Computed values

When the reaction Al(Me2amd)2* + F* + H(Me2amd)(g) → Al(Me2amd)3* + HF(g) (Me2amd = N,N'-dimethylacetamidinate) at a top Al atom (originally bonded to 5 F) on α-AlF3(11-20) slab (periodic surface cell, 1.39 nm² in area) is calculated with r2SCAN+rVV10 (remark: not checked against measurements; a state may be metastable), the reaction energy ΔE for taking up the ligand is 1.57 eV. When the reaction Sc(dmae)* + F* + Hdmae(g) → Sc(dmae)2* + HF(g) (dmae = 2-dimethylaminoethoxide) at a top Sc atom (originally bonded to 5 F) on fivefold site of ScF3(100) (periodic surface cell, 1.62 nm² in area) is calculated with HSE06-D3(BJ)//r2SCAN+rVV10 (remark: not checked against measurements; a state may be metastable; includes a rearrangement of the surface), the reaction energy ΔE for taking up the ligand is -0.36 eV.